Simulation summary

HSE06 gives Ag1 Cu1 F3 [P-1, #2] an electronic permittivity of 2.79, a refractive index of 1.67, a birefringence of 0.036, a reflectance below the gap of 0.063 and an electronic polarisability of 5.55 Å³ per formula unit.
r2SCAN gives Ge1 O1 Se2 Sr1 [P2<sub>1</sub>2<sub>1</sub>2<sub>1</sub>, #19] an electronic permittivity of 4.61, an ionic permittivity of 5.44, a refractive index of 2.15, a birefringence of 0.180, a reflectance below the gap of 0.133 and an electronic polarisability of 16.2 Å³ per formula unit.
HSE06 gives ZnS2 [Pa-3] an electronic permittivity of 6.89, a refractive index of 2.62, a birefringence of 0.000, a reflectance below the gap of 0.201 and an electronic polarisability of 8.32 Å³ per formula unit.
r2SCAN and r2SCAN+rVV10 gives As1 Ca3 P1 [P2<sub>1</sub>/c, #14] an electronic permittivity of 7.70, an ionic permittivity of 8.14, a refractive index of 2.77, a birefringence of 0.076, a reflectance below the gap of 0.221 and an electronic polarisability of 21.7 Å³ per formula unit.